tetragonal Pb2ZrTiO6(110) [perovskite (100)] on a trigonal CaMg2Sb2(0001) substrate by r2SCAN+rVV10 → shortest distance across 2.02 Å
P63/mmc Ti2GaC(0001) on P63mc AlN(0001)A by r2SCAN+rVV10 → shortest distance across 1.96 Å, interface dipole -0.647 eV
bct In(101) on a rhombohedral CuAlO2(11-20) substrate, fit 3 by r2SCAN+rVV10 → shortest distance across 2.44 Å, interface dipole 0.325 eV
hexagonal Tm(0001) on a hexagonal AlN(0001)A substrate by r2SCAN+rVV10 → shortest distance across 2.21 Å, interface dipole 0.346 eV
tetragonal NbAs(101) on an ε-GaSe(0001) substrate by r2SCAN+rVV10 → shortest distance across 2.87 Å, interface dipole 0.438 eV
P-3m1 TiTe2(0001) on P-3m1 MgO2H2(0001) by r2SCAN+rVV10 → shortest distance across 2.79 Å, interface dipole 0.282 eV
Pm-3m HoTl(110) on F-43m ZnS(110) by r2SCAN+rVV10 → shortest distance across 2.55 Å, interface dipole -0.972 eV
orthorhombic PtGe2(101) on a tetragonal MgF2(110) substrate by r2SCAN+rVV10 → shortest distance across 2.15 Å, interface dipole 0.132 eV